Calculated properties

[PBE0-D3(BJ) on r²SCAN+rVV10 geometries] amorphous SiOₓ with x = 1.75 (modelled as Si40O70), reaction Si-O + HBr → Si-Br + H-O of one molecule with one Si-O bond, at one 1.64 Å bond picked for a low product, with the attacked Si bonded to 4 O, and the leaving O to 2 Si at an angle of 128° to the bond (remark: not checked against measurements; the glass is a bond-switching model): energy of the pre-reaction complex relative to the gas-phase molecule and the bare glass = -0.14 eV
[HSE06 ΔSCF on r²SCAN+rVV10 geometries] pristine (1-102) facet of α-phase Al2O3, O atom (bonded to H and C, and to Al of the surface) of intact adsorbed acetic acid, at a coverage of 0.82/nm² (remark: at best metastable, as a reacted form is lower): O 1s binding energy (referenced to the vacuum level of the adsorbate-free surface, calibrated to one measured line) = 538.56 eV, XPS chemical shift of O 1s from the substrate component = 2.66 eV
[rev-vdW-DF2 on r²SCAN+rVV10 geometries] one Cl atom on a free-standing trigonal-prismatic (1H) MoS2 monolayer with one upper-plane S atom exchanged for O, landing site on approach from below: magnetic moment from the integrated net spin density = 1 μ_B
[DFT-r2SCAN] Sc,Mo-codoped polar orthorhombic HfO2 (Pca2₁) with 6.25% Sc and 3.12% Mo on the cation sites, no applied stress, random alloy modelled by one Hf29Sc2MoO64 SQS, single-domain, axis convention: 1 the longest axis, 3 parallel to P on the fluorite-referenced branch (remark: not checked against measurements): d33 piezoelectric coefficient = -1.7 pm/V, d31 piezoelectric coefficient = -5.7 pm/V, d32 piezoelectric coefficient = -1.9 pm/V, d15 piezoelectric coefficient = -4.3 pm/V, d24 piezoelectric coefficient = 6.9 pm/V, film piezoelectric modulus d33,f under substrate clamping, along c = -3.65 pm/V
[r²SCAN+rVV10//rev-vdW-DF2] SiH4 on Ni/Si-terminated NiSi(111) with 6.9 preadsorbed Cl atoms/nm², surface cell area 1.16 nm² (remark: the same calculation in rev-vdW-DF2 missed its lab check on clean surfaces): binding energy to the surface (negative if bound) = -0.36 eV
[HSE06 (partly with r²SCAN force constants) + T-matrix and Boltzmann transport] hexagonal gallium nitride, silicon-on-nitrogen substitution, defect conc. 1E20/cm³, zero charge, 1 unpaired e⁻, directional avg. (remark: the same calculation in r2SCAN missed its lab check; leaves out scattering by the defect's spin or reorientation; the change in the bonds probably reaches beyond the atoms calculated; from a small supercell, whose images affect the defect strongly): lattice thermal conductivity at 300 K with a boundary scattering length of 20 nm = 14.7 W/m·K, lattice thermal conductivity at 300 K with a boundary scattering length of 100 nm = 28.4 W/m·K, lattice thermal conductivity at 300 K with a boundary scattering length of 1000 nm = 45.2 W/m·K
[HISS] near-interface V_Si at SiO2/4H-SiC(1-100), site coordinated to 4 C in the 4H-SiC layer, at a distance of 2.8 Å from interface 1 (remark: one site in one model; the same calculation in HSE06 missed its lab check): -1/-2 CTL referenced to the 4H-SiC VBM = 2.74 eV, -2/-3 CTL referenced to the 4H-SiC VBM = 3.32 eV
[r²SCAN ΔSCF on r²SCAN+rVV10 geometries] hydroxylated hexagonal La2O3(0001), with 10.0 OH per nm², C atom (bonded to 2 O and C, and to O of the surface) of intact adsorbed acetic acid, coverage 0.83 per nm² (remark: not checked against measurements; one of several forms of this termination; the surface is metastable, as it has a lower form; at best metastable, as a reacted form is lower; a bond of the surface opens; a little less sure, as it converged slowly): C 1s binding energy minus that of C bonded to 2 O and C in gaseous AcOH = -2.68 eV, C 1s final-state shift vs. C with 2 O and one C as nearest neighbors in AcOH vapor = -1.94 eV
[DFT-r2SCAN] Cl substituted for Si at the Σ3 (112)[1-10] STGB in cubic fluorite-type CoSi2, Si substitutional site, 1.0 Å off the boundary plane, 1 solute/1.04 nm² (remark: not checked against measurements): bulk-to-segregation-site energy difference for the solute, substitutional in bulk CoSi2 as reference (negative = exothermic segregation) = -0.49 eV
[BEEF-vdW on rev-vdW-DF2 geometries] Ta-terminated (0001) face of θ-TaN, ordered monolayer of the carboxylic acid C5H10O2 (R-COOH → RCOO* + ½ H2, R = butyl), 2-molecule cell, 3.84 molecules/nm² (remark: not checked against measurements): work function of the surface without the monolayer = 5.25 eV
[binary-encounter-Bethe (BEB) theory on G0W0 levels//ωB97X-D3(BJ)] gaseous Mo(CO)(NH3), name: ammine(carbonyl)molybdenum (remark: not checked against measurements): total electron-impact ionization cross section Q_ion(50 eV) = 15.1 Å², total electron-impact ionization cross section Q_ion(70 eV) = 15.5 Å², total electron-impact ionization cross section Q_ion(100 eV) = 14.8 Å², total electron-impact ionization cross section Q_ion(200 eV) = 11.6 Å², total electron-impact ionization cross section Q_ion(500 eV) = 6.83 Å², total electron-impact ionization cross section Q_ion(1000 eV) = 4.13 Å²
[RPBE//rev-vdW-DF2] reaction Si3H8* → SiH3SiH2* + SiH3* on Ru/Si-terminated CsCl-type RuSi(110) precovered with 6.2 CO per nm², surface cell area 0.97 nm² (remark: it may split as it lands; the barrier may be too high, as the path starts above the reactants' lowest state; the saddle has no imaginary mode on a rigid slab; the surface itself rearranges; the reactant is unbound in this method, so this means little): activation energy from the adsorbed reactant = 1.38 eV